formula & symmetry & case & theory & surface energy [J/m²] \\
\hline
wurtzite CuCl & P63mc & (10-10) surface, 13.2 Å film & MACE-MPA-0+D3(BJ) (machine-learned potential) & 0.1 \\